DFT-PBEsol gives Ir at the Ge position (Ir_Ge) in copper germanium telluride (Cu2GeTe3) [#8] (1 of 5 replaced) a DOS within ~0.4 eV of E_F of 0.305 states/eV per atom.
DFT (LDA) gives Ta at the Ca position (Ta_Ca) (next to 6 Ge) in CaInGe [#194] (25% Ta doping) (remark: doubtful: it relaxed to a cell whose proportions differ from the given one's by over 8%) a DOS within ~0.4 eV of E_F of 0.499 states/eV per atom.
DFT-r2SCAN predicts that LaPd6Si4 [P-6m2] has a DOS within ~0.4 eV of E_F of 0.422 states/eV per atom.
DFT-r2SCAN gives Fe at the Cu position (Fe_Cu) (next to 12 Cu) in CoCu4Al2 [#166] (25% Fe doping) a DOS within ~0.4 eV of E_F of 0.509 states/eV per atom, a spin polarization near the Fermi level of -43.57 %, a net magnetic moment of the simulation cell (spin only) of 4.275 μB and a maximum site-projected spin moment of 3.040 μB.
DFT-HSE06 predicts that a neutral Ca antisite on the Se site (Ca_Se) (next to 3 Ca and 3 La) in Ca3La5Se8 [#166] (calculated in a cell of 32 atoms) has a DOS within ~0.4 eV of E_F of 0.369 states/eV per atom.
DFT-r2SCAN predicts that Fe at the Co position (Fe_Co) (site 1 of 4) in Co3Pd2 [#187] (16.7% Fe doping) has a DOS within ~0.4 eV of E_F of 0.884 states/eV per atom, a spin polarization near the Fermi level of -69.62 %, a net magnetic moment of the simulation cell (spin only) of 14.02 μB and a maximum site-projected spin moment of 3.153 μB.
DFT (LDA) gives Hf2TaS5Te [#156] a DOS within ~0.4 eV of E_F of 0.349 states/eV per atom.
DFT-HSE06 gives CaNb3O8 [#1] a DOS within ~0.4 eV of E_F of 0.198 states/eV per atom.
BEEF-vdW gives Bi at the Ti position (Bi_Ti) (site 1 of 3) in MgTi5N6 [#12] (1 of 15 replaced) a DOS within ~0.4 eV of E_F of 0.327 states/eV per atom.
optB88-vdW predicts that ordered BaIn2.5Al1.5 [#21] has a DOS within ~0.4 eV of E_F of 0.294 states/eV per atom.
DFT-PBEsol gives a neutral C monovacancy (V_C) (site 2 of 2) in Nb2CN [#156] (calculated in a cell of 32 atoms) a DOS within ~0.4 eV of E_F of 0.396 states/eV per atom.
HSE12s predicts that Cu15In4 [#123] has a DOS within ~0.4 eV of E_F of 0.247 states/eV per atom.
vdW-DF2 predicts that BaIrGa6 [#123] has a DOS within ~0.4 eV of E_F of 0.401 states/eV per atom.
DFT-r2SCAN gives a neutral Pd monovacancy (V_Pd) (site 4 of 4) in ordered PdTe1.25S0.75 [#156] (calculated in a cell of 36 atoms) a DOS within ~0.4 eV of E_F of 0.459 states/eV per atom.
DFT-HSE06 gives a neutral vanadium monovacancy (v_V) in TiAlV2C4 [#2] (calculated in a cell of 32 atoms) a DOS within ~0.4 eV of E_F of 0.183 states/eV per atom.
DFT-PBEsol gives a neutral Se antisite on the Bi site (Se_Bi) in NiBiSe [#198] (calculated in a cell of 24 atoms) a DOS within ~0.4 eV of E_F of 0.534 states/eV per atom.
DFT (LDA) predicts that As at the N position (As_N) in Y2NO [#166] (1 of 7 replaced) has a DOS within ~0.4 eV of E_F of 0.260 states/eV per atom.
r²SCAN+SOC predicts that Hf3InN2 [#194] has a DOS within ~0.4 eV of E_F of 0.411 states/eV per atom.
rev-vdW-DF2 gives Sc at the Y position (Sc_Y) in YZr4Ru5 [#123] (1 of 4 replaced) a DOS within ~0.4 eV of E_F of 0.335 states/eV per atom.
SG4 predicts that MgSn2HgSe4 [#10] has a DOS within ~0.4 eV of E_F of 0.225 states/eV per atom.
DFT-r2SCAN gives Zr2Nb3Fe [#166] a DOS within ~0.4 eV of E_F of 0.859 states/eV per atom.
DFT-PBEsol predicts that Hf2S [Cmcm] (remark: doubtful: the average over energy may be far from the value at the Fermi level itself, and can even change the other way) has a DOS within ~0.4 eV of E_F of 0.470 states/eV per atom.
DFT-PBEsol gives In at the Ga position (In_Ga) (site 2 of 3) in Zr2RuGa8 [#123] (1 of 32 replaced) a DOS within ~0.4 eV of E_F of 0.372 states/eV per atom.
vdW-DF-cx gives a neutral Al antisite on the La site (Al_La) in LaIrAl [#62] (calculated in a cell of 24 atoms) a DOS within ~0.4 eV of E_F of 0.577 states/eV per atom.